| Compound | Symmetry | System | Theory | Isotropic ¹¹B hyperfine coupling a [MHz] | Axial ¹¹B hyperfine coupling b (A∥ = a + 2b) [MHz] | Quadrupole coupling eQVzz/h of ¹¹B [MHz] | Net spin on the atom (in its Voronoi cell) [electrons] |
|---|---|---|---|---|---|---|---|
| cubic BN (boron nitride) | F-43m | Cr-for-B substitution, charge +1, spin 1, about Td symmetry, nucleus: B with 4 N at 1.55 to 1.57 Å, 4.44 Å from the atom with the most spin, mean of 12 alike | DD-PBE0 on HSE06 geometries | 0.16 | 0.28 | -0.17 | 0.000 |